Calculated properties

According to PET-OMAD-S (machine-learned potential), delafossite PdCoO2 [R-3m] (+4.5% shear strain between [1-100] and [0001]) has an energy relative to the unstrained cell of 3.554 meV/atom and a shear stress of 2.663 GPa.

At the PET-OMat-S (machine-learned potential) level, tetragonal CaTiO3 [I4/mcm] (-3% biaxial strain in the (001) plane) shows an energy relative to the unstrained cell of 20.43 meV/atom and a mean in-plane stress, positive in tension of -9.965 GPa.

At the DFT-PBEsol level, LaAuO2 [Pnnm] ((010)-plane biaxial strain: +1.5%) shows an energy relative to the unstrained cell of 3.650 meV/atom and a mean in-plane stress, positive in tension of 2.368 GPa.

According to DFT-PBEsol, MgRhCo2C [P4/mmm] (under biaxial strain of +2.25% in the (001) plane, other dimensions fixed) has an energy relative to the unstrained cell of 17.37 meV/atom and a mean in-plane stress, positive in tension of 10.44 GPa.

At the PET-OMat-S (machine-learned potential) level, Sc2Al3SiGe [P-1] ((001)-plane biaxial strain: +4.5%) shows an energy relative to the unstrained cell of 34.91 meV/atom and a mean in-plane stress, positive in tension of 6.364 GPa.

At the CHGNet 0.3.0 (machine-learned potential) level, Ti3Si5Ge [C2] (ε = -2.25% along [100], all other strain components zero) shows an energy relative to the unstrained cell of 3.311 meV/atom and a uniaxial stress, positive in tension of -3.294 GPa.

According to DFT-r2SCAN, Cu3Sn [P6_3/mmc] ((11-20)-plane biaxial strain: -2.4%) has an energy relative to the unstrained cell of 8.893 meV/atom and a mean in-plane stress, positive in tension of -4.359 GPa.

According to GFN1-xTB (tight binding), rhombohedral graphite (C) [R-3m] (-0.75% strain applied along the [11-20] axis) has an energy relative to the unstrained cell of 1.627 meV/atom and a uniaxial stress, positive in tension of -8.162 GPa.

At the DFT-PBEsol level, Cu4Ag2PdIn3Sn2 [Pm] (+3% strain applied along the [001] axis) (remark: doubtful) shows an energy relative to the unstrained cell of 2.364 meV/atom.

According to DFT-PBEsol, geikielite (MgTiO3) (-1.5% strain applied along the [0001] axis) has an energy relative to the unstrained cell of 1.723 meV/atom and a uniaxial stress, positive in tension of -3.511 GPa.

At the SevenNet-l3i5 (machine-learned potential) level, Ta4Ru2NiAl9 [P4mm] ((001)-plane biaxial strain: -1.5%) shows an energy relative to the unstrained cell of 3.377 meV/atom and a mean in-plane stress, positive in tension of -2.420 GPa.

At the PET-OMat-S (machine-learned potential) level, ordered BaMgAl0.25Ga0.75 [I4mm] (ε = +1.5% along [110], all other strain components zero) shows an energy relative to the unstrained cell of 1.078 meV/atom and a uniaxial stress, positive in tension of 0.723 GPa.